Simulation summary

According to RPBE//r²SCAN+rVV10, the removal of one surface atom as AlI3(g) on Al(110) slab, initially bare, with I surface coverage of 4.4 atoms per square nanometre (0.90 nm² cell) (remark: not checked against measurements; an upper bound) has an energy required for removal at the least strongly held site found, any ligands being taken from the surface of 1.11 eV. According to r²SCAN+rVV10, the removal of one surface atom as CuCl(g) on Cu(100) slab, initially bare, with Cl surface coverage of 15.8 atoms per square nanometre (1.01 nm² cell) (remark: not checked against measurements; a rebuilt layer, which a real surface needn't reach; an upper bound) has an energy required for removal at the least strongly held site found, any ligands being taken from the surface of 2.71 eV.